[MACE-MPA-0 (machine-learned potential)] tetragonal CaSrTi2O6 (P4mm): volume = 12.2 Å³/atom
[DFT (LDA)] Ge2Ga2O5 (P-3m1) (remark: doubtful: it includes the strain energy of another functional's geometry): formation energy = -1.45 eV/atom
[DFT (PBEsol)] monoclinic CdMnS2 (Cm): formation energy = -0.56 eV/atom
[SevenNet-l3i5 (machine-learned potential)] rhombohedral In3GaSb2As2 (R3m): formation energy = -0.16 eV/atom